epsilon-Ti2N [P42/mnm] / DFT-PBEsol (remark: not checked against measurements) / Fermi surface area (both spin channels included): 24.3 Å⁻² / ⟨v$_F$⟩: 3.95 ×10⁵ m/s / g(E$_F$), electronic density of states per atom at the Fermi level: 0.471 states/(eV atom)
CuAu-type InMg / LAK (remark: not checked against measurements) / Fermi surface area (both spin channels included): 37.8 Å⁻² / ⟨v$_F$⟩: 15.5 ×10⁵ m/s / g(E$_F$), electronic density of states per atom at the Fermi level: 0.359 states/(eV atom)
B19 WIr [Pmma] / RPBE (remark: not checked against measurements) / Fermi surface area (both spin channels included): 39.6 Å⁻² / ⟨v$_F$⟩: 6.43 ×10⁵ m/s / g(E$_F$), electronic density of states per atom at the Fermi level: 0.644 states/(eV atom)
orthorhombic Pd$_2$Ta [Immm] / LAK (remark: not checked against measurements) / Fermi surface area (both spin channels included): 31.7 Å⁻² / ⟨v$_F$⟩: 6.07 ×10⁵ m/s / g(E$_F$), electronic density of states per atom at the Fermi level: 0.563 states/(eV atom)
Ni2ScAl [Fm-3m] / DFT-PBEsol (remark: not checked against measurements) / Fermi surface area (both spin channels included): 34.5 Å⁻² / ⟨v$_F$⟩: 5.23 ×10⁵ m/s / g(E$_F$), electronic density of states per atom at the Fermi level: 0.555 states/(eV atom)
L12 Rh$_3$Sc / hybrid DFT (HSE06) (remark: not checked against measurements) / Fermi surface area (both spin channels included): 39.1 Å⁻² / ⟨v$_F$⟩: 6.71 ×10⁵ m/s / g(E$_F$), electronic density of states per atom at the Fermi level: 0.658 states/(eV atom)
half-Heusler NiMgSb / TASK (remark: not checked against measurements) / Fermi surface area (both spin channels included): 28.9 Å⁻² / ⟨v$_F$⟩: 7.50 ×10⁵ m/s / g(E$_F$), electronic density of states per atom at the Fermi level: 0.466 states/(eV atom)
tetragonal V$_3$B$_2$ [P4/mbm] / DFT-PBEsol (remark: not checked against measurements) / Fermi surface area (both spin channels included): 23.4 Å⁻² / ⟨v$_F$⟩: 4.54 ×10⁵ m/s / g(E$_F$), electronic density of states per atom at the Fermi level: 0.328 states/(eV atom)
orthorhombic V$_2$B$_3$ [Cmcm] / TASK (remark: not checked against measurements) / Fermi surface area (both spin channels included): 30.1 Å⁻² / ⟨v$_F$⟩: 4.55 ×10⁵ m/s / g(E$_F$), electronic density of states per atom at the Fermi level: 0.378 states/(eV atom)
tetragonal Au$_2$Y [I4/mmm] / DFT (r2SCAN) (remark: not checked against measurements) / Fermi surface area (both spin channels included): 19.2 Å⁻² / ⟨v$_F$⟩: 7.81 ×10⁵ m/s / g(E$_F$), electronic density of states per atom at the Fermi level: 0.347 states/(eV atom)
cubic Li [Im-3m] / LAK (remark: not checked against measurements) / Fermi surface area (both spin channels included): 31.6 Å⁻² / ⟨v$_F$⟩: 9.95 ×10⁵ m/s / g(E$_F$), electronic density of states per atom at the Fermi level: 0.416 states/(eV atom)
orthorhombic Al$_3$Ni$_5$ [Cmmm], in the setting with a < b / RPBE (remark: not checked against measurements) / Fermi surface area (both spin channels included): 23.6 Å⁻² / ⟨v$_F$⟩: 3.92 ×10⁵ m/s / g(E$_F$), electronic density of states per atom at the Fermi level: 0.547 states/(eV atom)
tetragonal Al$_5$Ni$_2$Zr [I4/mmm] / r2SCAN with spin–orbit coupling (remark: not checked against measurements) / Fermi surface area (both spin channels included): 18.2 Å⁻² / ⟨v$_F$⟩: 6.01 ×10⁵ m/s / g(E$_F$), electronic density of states per atom at the Fermi level: 0.289 states/(eV atom)
orthorhombic Pt$_2$MgCa$_2$ [Immm] / LAK (remark: not checked against measurements) / Fermi surface area (both spin channels included): 20.7 Å⁻² / ⟨v$_F$⟩: 7.71 ×10⁵ m/s / g(E$_F$), electronic density of states per atom at the Fermi level: 0.400 states/(eV atom)
CuBe2 [Fd-3m] / RPBE (remark: not checked against measurements) / Fermi surface area (both spin channels included): 22.8 Å⁻² / ⟨v$_F$⟩: 8.92 ×10⁵ m/s / g(E$_F$), electronic density of states per atom at the Fermi level: 0.154 states/(eV atom)
tetragonal Al$_2$Zn$_2$Ca [I4/mmm] / DFT-PBEsol (remark: not checked against measurements) / Fermi surface area (both spin channels included): 26.8 Å⁻² / ⟨v$_F$⟩: 9.26 ×10⁵ m/s / g(E$_F$), electronic density of states per atom at the Fermi level: 0.354 states/(eV atom)